{"formula": "Ti4CoAg", "sg": "P4/mmm", "xc": "WC", "net magnetization [Bohr magnetons per atom]": 0.06}